First-principles data

With r2SCAN+SOC, we obtain for a sheet of TaWS3Se (space group Cm, monoclinic) (2 layers) a density of states within about 0.2 eV of the Fermi level of 0.432 states/eV per atom. With HSE, we obtain for MnPd10(100) (space group C2/m, monoclinic) (13.4 Å film) a density of states within about 0.2 eV of the Fermi level of 0.455 states/eV per atom, a spin polarisation near the Fermi level of -62.19 % and a largest spin moment on one atom of 4.408 μB. Calculations on ordered NiGe0.5Si0.5(010) (space group Pmc21, orthorhombic) (16.9 Å film) with r²SCAN yield a density of states within about 0.2 eV of the Fermi level of 0.407 states/eV per atom. With GGA-PBEsol, we obtain for FePt5(110) (space group P4/mmm, tetragonal) (3.9 Å film) a density of states within about 0.2 eV of the Fermi level of 1.539 states/eV per atom, a spin polarisation near the Fermi level of -2.71 % and a largest spin moment on one atom of 3.139 μB. With GGA-PBEsol, we obtain for a (001) film of YCoAl2 (about 14 Å thick) a density of states within about 0.2 eV of the Fermi level of 0.646 states/eV per atom. With r2SCAN+rVV10, we obtain for MgPt2In(100) (space group I4/mmm, tetragonal) (4.2 Å film) (remark: doubtful) a density of states within about 0.2 eV of the Fermi level of 0.382 states/eV per atom. Calculations on MgNiSi(100) (space group P4/nmm, tetragonal) (9.6 Å film) with r2SCAN+rVV10 yield a density of states within about 0.2 eV of the Fermi level of 0.549 states/eV per atom. With r²SCAN, we obtain for the (10-10) surface of Sc3RhNi2Sn3 (space group P-62m) (12.6 Å film) a density of states within about 0.2 eV of the Fermi level of 0.563 states/eV per atom. Calculations on a sheet of VSn2Se6 (space group R-3, rhombohedral) (2 layers) with rev-vdW-DF2 (remark: doubtful: the cells may differ in a second way, such as a distortion that only some of them made, so their differences needn't come from the stated change) yield a density of states within about 0.2 eV of the Fermi level of 0.281 states/eV per atom. With GGA-PBEsol, we obtain for LaPtPdAl2 (space group P4/nmm, tetragonal) a density of states within about 0.2 eV of the Fermi level of 0.786 states/eV per atom, an elastic constant C11 of 153.6 GPa, an elastic constant C12 of 87.52 GPa, an elastic constant C13 of 108.5 GPa, an elastic constant C33 of 147.8 GPa and an elastic constant C44 of 30.09 GPa. With r²SCAN, we obtain for the (010) surface of Rh2CuAl8 (space group C2/m) (13.6 Å film) a density of states within about 0.2 eV of the Fermi level of 0.259 states/eV per atom. Calculations on the (110) surface of Ta4WCr (space group P4/mmm) (6.7 Å film) with HSE yield a density of states within about 0.2 eV of the Fermi level of 0.787 states/eV per atom. Calculations on Ti5Zn4Al (space group P4/mmm) with HISS yield a density of states within about 0.2 eV of the Fermi level of 0.331 states/eV per atom, a spin polarisation near the Fermi level of 11.73 % and a largest spin moment on one atom of 0.919 μB. Calculations on the (100) surface of Y2AuSi2 (space group P4/mbm) (6.8 Å film) with DFT-LDA (remark: doubtful) yield a density of states within about 0.2 eV of the Fermi level of 0.563 states/eV per atom. Calculations on Ti2WNi(110) (space group P4/mmm, tetragonal) (10.9 Å film) with r²SCAN yield a density of states within about 0.2 eV of the Fermi level of 1.096 states/eV per atom. With vdW-DF3-opt2, we obtain for Ba2In2Bi2P (space group C2/m, monoclinic) a density of states within about 0.2 eV of the Fermi level of 0.287 states/eV per atom.